DFT results

| formula | case | method | remark | result |
|---|---|---|---|---|
| amorphous InGaZnO$_4$ surface bearing 6.9 OH groups per nm² | reaction C4H9S* + H* → BuSH at a full inhibitor layer of butanethiol (bound by BuSH + OH* → C4H9S* + H2O; 5.2 per nm²), simulation cell cross-section 1.16 nm² | r2SCAN+rVV10 | one patch of a glass that a learned potential made; the slab has a lower form | Bader atomic charge of the In atom taking part in the reaction, at the transition state 1.79 e; Bader atomic charge of the O atom taking part in the reaction, at the transition state -1.23 e; Bader atomic charge of the H atom taking part in the reaction, at the transition state 0.32 e; Bader atomic charge of the S atom taking part in the reaction, at the transition state -0.33 e |
| H-terminated InN(0001)-(2×2) with N adatoms | reaction H* + H* → H2(g) (recombinative desorption) at an adatom and the nearest rest atom (N-H and In-H), periodic surface cell, 1.30 nm² | r2SCAN+rVV10 | - | Bader atomic charge Q(In) of the reacting atom in the transition-state structure 1.43 e; Bader atomic charge Q(N) of the reacting atom in the transition-state structure -1.28 e |
| (2×4) mixed-dimer phase of the bare InP(001) surface | reaction CBr4(g) → CBr3* + Br* (dissociative adsorption; CBr3 goes to the In atom and Br to the P atom) at the two atoms of one dimer (bare In and bare P), periodic surface cell, 2.77 nm² | r2SCAN+rVV10 | - | Bader atomic charge Q(In) of the reacting atom in the transition-state structure 0.53 e; Bader atomic charge Q(P) of the reacting atom in the transition-state structure -0.69 e; Bader atomic charge Q(C) of the reacting atom in the transition-state structure -0.07 e; Bader atomic charge Q(Br) of the reacting atom in the transition-state structure -0.15 e |
| hydroxylated wurtzite ZnO(0001), with 5.6 bridging OH per nm² | reaction O-InMe2* + H2O → O-InMe(OH)* + CH4 (co-reactant's ligand exchange; following O-H* + InMe3 → O-InMe2* + CH4; the grafted In is bonded to one O and one OH of the surface), 1.08 nm² cell | r2SCAN+rVV10 | the polar slab has an unscreened field | Bader atomic charge Q(In) of the reacting atom in the transition-state structure 1.60 e; Bader atomic charge Q(C) of the reacting atom in the transition-state structure -0.41 e; Bader atomic charge Q(O) of the reacting atom in the transition-state structure -1.25 e; Bader atomic charge Q(H) of the reacting atom in the transition-state structure 0.42 e |
| hydroxylated bixbyite In$_2$O$_3$(111) with 3.4 bridging OH/nm² | reaction O-H* + O-Sn(NMe2)3* → (O)2Sn(NMe2)2* + HNMe2 (later ligand exchange; following O-H* + Sn(NMe2)4 → O-Sn(NMe2)3* + HNMe2; the grafted Sn is bonded to one O of the surface), periodic surface cell, 1.78 nm² | r2SCAN+rVV10 | the saddle covers only a later part of the step | Bader atomic charge Q(In) of the reacting atom in the transition-state structure 1.93 e; Bader atomic charge Q(O) of the reacting atom in the transition-state structure -1.28 e; Bader atomic charge Q(H) of the reacting atom in the transition-state structure 0.41 e; Bader atomic charge Q(Sn) of the reacting atom in the transition-state structure 2.26 e; Bader atomic charge Q(N) of the reacting atom in the transition-state structure -1.10 e |